Simulation summary

| formula | space group | case | theory | remark | result |
|---|---|---|---|---|---|
| Ni8InSn2 | Immm | - | HISS | - | D(E) averaged from about 0.4 eV below to about 0.4 eV above EF 0.462 states/eV per atom |
| Ti4CuGaN2(11-20) surface | P-6m2 | 7.4 Å film | PBEsol | - | electron work function 3.21 eV |
| V3Mn2ReCo3Pt3 | P-1 | - | MACE-MPA-0 (machine-learned potential) | - | formation energy from the elements -0.30 eV per atom |
| Cs2Ca2H2Cl3F | Fmmm | - | HISS | - | V/N 25.4 Å³/atom |
| CoPd2(001) surface | I4/mmm | 11.1 Å film | PBEsol | - | electron work function 4.96 eV |
| VPt2SSe5 | Cm | nanosheet, 2 layers | MVS | doubtful | valence band maximum below the vacuum level 5.68 eV |
| ZrRh8Sb2(001) surface | Immm | 6.1 Å film | r2SCAN | - | D(E) averaged from about 0.2 eV below to about 0.2 eV above EF 1.236 states/eV per atom |
| Mg2Ti4CN(11-20) surface | P-3m1 | 4.6 Å film | PBEsol | - | E_surf 2.11 J/m^2 |
| TaNbC2 | P4/nmm | Hf(Nb), 1 in 8 | HSE12 | - | D(E) averaged from about 0.4 eV below to about 0.4 eV above EF 0.254 states/eV per atom |
| SrLa3Al8 | P3m1 | Zn(Al) (site 1 of 4), 1 in 24 | PBEsol | - | ΔE_sub 0.27 eV |
| Sn2Si3 | I-4m2 | Ge substituting for Sn (site 2 of 3), 1 in 12 | r²SCAN+SOC | - | calculated energy of the lowest unoccupied state relative to the highest occupied state 0.148 eV |
| Sr2CuSi(11-20) surface | R3m | 6.2 Å film | HSE06 | - | D(E) averaged from about 0.2 eV below to about 0.2 eV above EF 0.394 states/eV per atom |
| CoNi | Pmmn | neutral Co vacancy (next to 5 Co and 7 Ni), 24-atom cell, Ni-rich | PET-OMat-S (machine-learned potential) | - | E_f 1.64 eV |
| Ti2W3 | - | thin film exposing the (0001) face, about 9 Å thick ({111} on the underlying cubic axes) | PBEsol | - | cell parameter a 4.450 angstrom; average nearest-neighbor distance ⟨dNN⟩ 2.610 angstrom; height difference Δz between the highest and lowest atoms 7.877 angstrom |
| tetragonal zircon bismuth orthovanadate | I41/amd | Zr(Bi), 1 in 6 | PBEsol | - | cell parameter a 7.210 angstrom; cell parameter along the c axis 6.368 angstrom; average distance from the impurity site to the 8 nearest atoms 2.256 angstrom; change in cell volume per atom -3.116 % |
| V7Al | R-3m | Zn(Al), 1 in 4 | LDA | - | D(E) averaged from about 0.4 eV below to about 0.4 eV above EF 1.314 states/eV per atom |
| CuIrCl6 | C2/m | neutral Ir vacancy, 32-atom cell, from the pure elements | r2SCAN | doubtful: it includes the strain energy of another functional's geometry | E_f 4.67 eV |
| TiRuRhAl(110) surface | F-43m | 10.6 Å film | WC | - | electron work function 4.54 eV |
| IrCo3Ni(11-20) surface | R3m | 5.1 Å film | BEEF-vdW | doubtful: it includes the strain energy of another functional's geometry | E_surf 2.40 J/m^2 |
| CsRb2MgBr5 | Immm | neutral v(Br) (next to 2 Mg), 36-atom cell | SCAN+rVV10 | - | cell spin magnetic moment 1 μB; largest on-site spin moment 0.036 μB |
| delafossite ScCuO2 | R-3m | B substituting for Cu, 1 in 13 | r²SCAN+D3(BJ)-ATM | doubtful | ΔE_sub 3.12 eV |
| PdAuIn2 | - | thin film exposing the (110) face, about 12 Å thick | PBEsol | doubtful | D(E) averaged from about 0.2 eV below to about 0.2 eV above EF 0.313 states/eV per atom |
| Zr2RhAu6(010) surface | C2/m | 7.7 Å film | r2SCAN | - | average nearest-neighbor distance ⟨dNN⟩ 2.703 angstrom; distance between the top and bottom atomic planes of the slab 6.132 angstrom; shortest interatomic distance d_min 2.508 angstrom |
| D4 silver antimony ditelluride | - | Cl(Te), 6.25% Cl | r2SCAN | - | calculated energy of the lowest unoccupied state relative to the highest occupied state 0.000 eV |